Simulation summary

At the DFT (r2SCAN) level, Al3Sn2F17 (C2) shows an energy of formation of -3.3 eV per atom.
At the r²SCAN+rVV10 level, ZnGa₂HfS₆ (C2) shows an energy of formation of -1.1 eV per atom.
According to r²SCAN+rVV10, ZrNb₂O₇ (P2₁/c) has an energy of formation of -3.2 eV per atom.
According to DFT (r2SCAN), CuScS₂ (P3m1) has an energy of formation of -1.5 eV per atom.
At the DFT (r2SCAN) level, AcPdO₃ (Pnma) shows an energy of formation of -2.1 eV per atom.
At the DFT (r2SCAN) level, K3DyF6 (P-62m) shows an energy of formation of -3.5 eV per atom.
According to DFT (r2SCAN), CsMn2SbBr2 (Cmm2) has an energy of formation of -1.0 eV per atom.
At the r²SCAN+rVV10 level, DyAl2PBr6 (P-1) shows an energy of formation of -1.4 eV per atom.